Simulation summary

orthorhombic Pd<sub>3</sub>MnO<sub>6</sub> (Cmmm, #65) / r²SCAN / enthalpy of formation -0.9 eV per atom
PtIrGe2 (Pmc21) / LDA / enthalpy of formation -0.5 eV per atom
tetragonal Al<sub>2</sub>NiTi (P4/mmm, #123) / r²SCAN / enthalpy of formation -0.5 eV per atom
monoclinic PbGeO<sub>4</sub> (P2<sub>1</sub>/c, #14) / PBEsol / enthalpy of formation -1.2 eV per atom
hexagonal WZrSi (P-62m, #189) / MACE-MPA-0 (machine-learned potential) / enthalpy of formation -0.6 eV per atom
trigonal InTl<sub>7</sub>S<sub>4</sub> (P3m1, #156) / LDA (remark: doubtful: it includes the strain energy of another functional's geometry) / enthalpy of formation -0.3 eV per atom
trigonal HfSnGe<sub>2</sub> (P3m1, #156) / r²SCAN / enthalpy of formation 0.2 eV per atom
Y2C (P-3m1) / r2SCAN+D3(BJ)-ATM / enthalpy of formation -0.4 eV per atom
In4AlGaAs4Sb2 (P1) / r²SCAN / enthalpy of formation -0.3 eV per atom
tetragonal ordered YTe<sub>0.5</sub>Se<sub>0.5</sub> (P4mm, #99) / r²SCAN / enthalpy of formation -1.7 eV per atom
monoclinic PdCo<sub>4</sub>Mn (P2/m, #10) / PBEsol / enthalpy of formation 0.1 eV per atom
TiTaAl2 (P2/m) / HSE06 / enthalpy of formation -0.2 eV per atom
triclinic ScAsSSe<sub>3</sub> (P1, #1) / r²SCAN / enthalpy of formation -0.7 eV per atom
orthorhombic ordered Cd<sub>0.25</sub>Zn<sub>0.75</sub>O (Amm2, #38) / PBEsol / enthalpy of formation -1.3 eV per atom
orthorhombic RhY<sub>2</sub>Ge (Amm2, #38) / r2SCAN+rVV10 / enthalpy of formation -0.9 eV per atom
frankdicksonite (BaF<sub>2</sub>) / PET-MAD-S 1.6 (machine-learned potential) / enthalpy of formation -4.2 eV per atom; vs measured: formation enthalpy = -1200 kJ/mol (298 K)
BaSrNBr (R3m) / LDA / enthalpy of formation -1.5 eV per atom
Ba2CoSi (R3m) / BEEF-vdW / enthalpy of formation -0.2 eV per atom
orthorhombic RuMo<sub>3</sub>Nb<sub>4</sub> (Pmmm, #47) / optB86b-vdW (remark: doubtful: it includes the strain energy of another functional's geometry) / enthalpy of formation -0.2 eV per atom
tetragonal Cu<sub>2</sub>YMg<sub>2</sub> (I4/mmm, #139) / r²SCAN / enthalpy of formation -0.1 eV per atom
trigonal SnTiHfBa<sub>3</sub>O<sub>9</sub> (P3m1, #156) / SevenNet-l3i5 (machine-learned potential) / enthalpy of formation -2.9 eV per atom
rhombohedral NaGeH<sub>3</sub> (R3m, #160) / LDA / enthalpy of formation -0.1 eV per atom
orthorhombic Y<sub>2</sub>BaO<sub>4</sub> (Cmcm, #63) / r2SCAN+rVV10 (remark: doubtful: it includes the strain energy of another functional's geometry) / enthalpy of formation -3.6 eV per atom
SrCuF4 (I4/mcm) / r2SCAN+D3(BJ) (remark: doubtful: it includes the strain energy of another functional's geometry) / enthalpy of formation -3.1 eV per atom
tetragonal Al<sub>2</sub>Pt<sub>3</sub>Mo (P4/mmm, #123) / PET-OMat-S (machine-learned potential) / enthalpy of formation -0.7 eV per atom
hexagonal LaGeAl (P-6m2, #187) / vdW-DF3-opt1 / enthalpy of formation -0.7 eV per atom
cubic AlCuIr<sub>2</sub> (Fm-3m, #225) / MS0 / enthalpy of formation -0.4 eV per atom
cubic GaB<sub>3</sub>N<sub>4</sub> (P-43m, #215) / LDA / enthalpy of formation -1.0 eV per atom
hexagonal CaLiP (P6<sub>3</sub>/mmc, #194) / PBEsol / enthalpy of formation -1.0 eV per atom
trigonal V<sub>2</sub>HfC<sub>2</sub>N (P3m1, #156) / r²SCAN / enthalpy of formation -1.0 eV per atom
orthorhombic PtIrGeSi (Pmc2<sub>1</sub>, #26) / HSE06 (remark: doubtful: it includes the strain energy of another functional's geometry) / enthalpy of formation -0.7 eV per atom
Rh3Cd2Sb (P-3m1) / r²SCAN / enthalpy of formation -0.3 eV per atom